When RuCp2 adsorbed on bare monoclinic WO3(001) (coverage 0.92 × 10¹⁴ cm⁻², molecular state) is calculated with r²SCAN+rVV10 (remark: the gap nearly closes, so it's sensitive to the cell and method), the shortest nonbonded distance from adsorbate C to surface W is 3.12 Å and the largest change in Ru-C bond length on adsorption is 0.014 Å.